Computed values

[vdW-DF2] Ir3Co (C2/m), spins parallel: mean density of states in a window of roughly ±0.4 eV centred on E_F = 1.365 states/eV per atom, spin polarization ratio near the Fermi energy = -8.70 %, largest local magnetic moment (spin contribution) = 1.427 μB
[DFT-HSE06] Ti2RhNiAg2Al2 (F222, orthorhombic): mean density of states in a window of roughly ±0.4 eV centred on E_F = 0.431 states/eV per atom
[DFT-PBEsol] In5AlN4Sb2 (P3m1, trigonal): mean density of states in a window of roughly ±0.4 eV centred on E_F = 0.246 states/eV per atom
[optB88-vdW] C2Cl4N3Bi (Cmcm): mean density of states in a window of roughly ±0.4 eV centred on E_F = 0.508 states/eV per atom
[HISS] Co2Cu7Sn3 (Imm2, orthorhombic): mean density of states in a window of roughly ±0.4 eV centred on E_F = 0.186 states/eV per atom, spin polarization ratio near the Fermi energy = -7.80 %, largest local magnetic moment (spin contribution) = 1.937 μB
[DFT-r2SCAN] TaWV2GeSi (Pm, monoclinic): mean density of states in a window of roughly ±0.4 eV centred on E_F = 0.536 states/eV per atom
[DFT (LDA)] HfCuPb (Pnma, orthorhombic): mean density of states in a window of roughly ±0.4 eV centred on E_F = 0.546 states/eV per atom
[rMS-RPBEl] Hf3SnO2 (C2/m): mean density of states in a window of roughly ±0.4 eV centred on E_F = 0.378 states/eV per atom